We ran DFT (LDA) on the (100) surface plane of LiP5 in Pna21 (slab thickness = 10.5 Å) and found that its E_vac − E_VBM is 4.8 eV.

When In2SiGeO7 in Cm is calculated with DFT (PBE), the highest zone-center phonon frequency of the computed cell is 1041 1/cm and the mixing energy relative to In2Ge2O7 and In2Si2O7 in the C2/m structure is 4.866 meV atom⁻¹.

When the (010) surface plane of Ag2CuSn in P21/m (slab thickness = 9.1 Å) is calculated with DFT (PBE), the work function is 4.4 eV.

When a sheet of TaWS4 in Cm (1 layer) is calculated with DFT (LDA), the DOS within ~0.2 eV of E_F is 0.411 states/eV per atom.

We ran AM05 on Cd3Mg2O6Zn in C2/m and found that its electron effective mass is 0.17 m_e.

When O_i^{0} in Rh in Fm-3m (27-atom simulation cell) is calculated with DFT (PBEsol), the maximum host-atom displacement is 0.222 Å.

We ran DFT (PBEsol) on V_Si^{0} in α-cristobalite O2Si (24-atom simulation cell) and found that its average outward displacement of the defect's nearest neighbors is -0.205 Å and its maximum host-atom displacement is 0.577 Å.

In the lab, TiSi2 (Fddd) shows a work function of 3.95 eV. When the (001) surface of C54 TiSi2 in Fddd (10.7 Å film) is calculated with DFT (PBEsol), the work function is 3.8 eV.